Computed values

C6H6N2O3 (space group P-1) was studied in r²SCAN+rVV10, where its electron DOS mass mde equals 7.2 m0, its effective density of states for electrons at T = 300 K equals 4.8e+20 cm⁻³, its energy of the next conduction band above the lowest one equals 0.28 eV, its hole eff. mass equals 18 m0, its mdh* equals 15 m0 and its Nv at 300 K equals 1.4e+21 cm⁻³.

RaMn2P2 (space group I4/mmm) was studied in r2SCAN, where its electron DOS mass mde equals 0.76 m0, its effective density of states for electrons at T = 300 K equals 1.7e+19 cm⁻³, its spacing of the two lowest conduction bands in the spin channel of the CBM equals 0.18 eV, its hole eff. mass equals 1.1 m0, its mdh* equals 2.0 m0 and its Nv at 300 K equals 7.2e+19 cm⁻³.

Within r2SCAN, RuPS (space group P21) is found to have an electron DOS mass mde of 2.4 m0, an effective density of states for electrons at T = 300 K of 9.6e+19 cm⁻³, an energy of the next conduction band above the lowest one of 0.01 eV, a hole eff. mass of 0.97 m0, a mdh* of 1.5 m0 and a Nv at 300 K of 4.5e+19 cm⁻³.

Within r2SCAN, Cd3(BO3)(PO4) (space group Pna21) is found to have an electron DOS mass mde of 0.41 m0, an effective density of states for electrons at T = 300 K of 6.5e+18 cm⁻³, an energy of the next conduction band above the lowest one of 0.83 eV, a hole eff. mass of 4.2 m0, a mdh* of 11 m0 and a Nv at 300 K of 8.8e+20 cm⁻³.